Simulation summary

*HCOOH → *CHOH + *O on PF3*-precovered Ru(0001), 2.9 PF3* nm⁻², 1.02 nm² cell | rev-vdW-DF2 | O–C distance in the transition state, breaking bond 1.76 angstrom | ν_imag of the transition state (magnitude, slab frozen) 311 1/cm | total net Bader charge of the adsorbed species in the TS geometry -0.57 e | zero-point energy correction to the forward activation energy -0.04 eV
HCOOH* → CHOH* + O* on acac-precovered Mo(321) (1.8 acac/nm²), 1.67 nm² cell, acac: acetylacetonate | rev-vdW-DF2 (remark: the layer has a lower arrangement that the search missed) | O–C distance in the transition state, breaking bond 1.76 angstrom | ν_imag of the transition state (magnitude, slab frozen) 534 1/cm | total net Bader charge of the adsorbed species in the TS geometry -1.30 e | zero-point energy correction to the forward activation energy -0.12 eV